Computed values

* ordered MgSn0.25Ge0.25Si0.5O3 (P1, #1): SevenNet-l3i5 (machine-learned potential) enthalpy of formation -2.38 eV/atom
* ordered AlAs0.2Sb0.5P0.3 (Pm, #6): DFT-PBEsol enthalpy of formation -0.27 eV/atom